First-principles data

sodium- and indium-codoped wurtzite ZnO, with 4.17% and 4.17% of cation sites occupied, respectively, unstressed, disorder represented by a single Zn44Na2In2O48 quasirandom cell
functional: r²SCAN
remark: not checked against measurements
clamped static relative permittivity perpendicular to the c axis: 8.86
c-axis static dielectric constant, strain-clamped: 9.91

w-ZnO, (0001) film, equibiaxial strain -1% (tensile positive)
functional: PBEsol
remark: not checked against measurements
clamped static relative permittivity perpendicular to the c axis: 9.86
c-axis static dielectric constant, strain-clamped: 10.65

O-doped wurtzite AlN with O on 6.25% of anion sites and charge-compensating vacancies on 2.08% of cation sites, (0001) film, ε_biaxial = -2%, Al47N45O3 per cell
functional: r²SCAN
remark: not checked against measurements
clamped static relative permittivity perpendicular to the c axis: 7.30
c-axis static dielectric constant, strain-clamped: 8.82

strontium- and titanium-codoped wurtzite AlN, with 4.17% and 4.17% of cation sites occupied, respectively, unstressed, disorder represented by a single Al44Sr2Ti2N48 quasirandom cell
functional: LDA
clamped static relative permittivity perpendicular to the c axis: 8.85
c-axis static dielectric constant, strain-clamped: 11.21

Lu-substituted wurtzite GaN (16.7% cation-site substitution), (0001) layer biaxially strained by -2%, one Ga40Lu8N48 quasirandom cell, no configurational averaging
functional: PBEsol
remark: not checked against measurements
clamped static relative permittivity perpendicular to the c axis: 10.24
c-axis static dielectric constant, strain-clamped: 11.73

Y-substituted wurtzite Ga0.75Sc0.25N (8.33% cation-site substitution), unstressed, disorder represented by a single Ga32Sc12Y4N48 quasirandom cell
functional: r²SCAN
remark: not checked against measurements
clamped static relative permittivity perpendicular to the c axis: 11.00
c-axis static dielectric constant, strain-clamped: 14.02

La-substituted wurtzite Al0.75Sc0.25N (16.7% cation-site substitution), (0001) layer biaxially strained by -3%, one Al28Sc12La8N48 quasirandom cell, no configurational averaging
functional: r²SCAN
remark: not checked against measurements
clamped static relative permittivity perpendicular to the c axis: 12.92
c-axis static dielectric constant, strain-clamped: 15.35

Al-substituted wurtzite Ga0.75Sc0.25N (50% cation-site substitution), unstressed, disorder represented by a single Al24Sc12Ga12N48 quasirandom cell
functional: PBEsol
remark: not checked against measurements
clamped static relative permittivity perpendicular to the c axis: 10.06
c-axis static dielectric constant, strain-clamped: 12.99

Ga-substituted wurtzite Al0.75Sc0.25N (8.33% cation-site substitution), (0001) layer biaxially strained by 0%, one Al32Sc12Ga4N48 quasirandom cell, no configurational averaging
functional: r²SCAN+rVV10
remark: not checked against measurements
clamped static relative permittivity perpendicular to the c axis: 9.20
c-axis static dielectric constant, strain-clamped: 11.97

Lu-substituted wurtzite GaN (8.33% cation-site substitution), (0001) layer biaxially strained by +2%, one Ga44Lu4N48 quasirandom cell, no configurational averaging
functional: LDA
remark: not checked against measurements
clamped static relative permittivity perpendicular to the c axis: 10.62
c-axis static dielectric constant, strain-clamped: 11.86

lithium- and tantalum-codoped wurtzite AlN, with 8.33% and 8.33% of cation sites occupied, respectively, unstressed, disorder represented by a single Al40Li4Ta4N48 quasirandom cell
functional: HSE06
clamped static relative permittivity perpendicular to the c axis: 8.84
c-axis static dielectric constant, strain-clamped: 13.48

wurtzite AlN with Zn on 8.33% of the cation sites and Si on 8.33% of the cation sites, (0001) film at +3% biaxial strain, one quasi-random Al40Zn4Si4N48 cell
functional: r²SCAN+rVV10
remark: not checked against measurements
clamped static relative permittivity perpendicular to the c axis: 8.81
c-axis static dielectric constant, strain-clamped: 10.18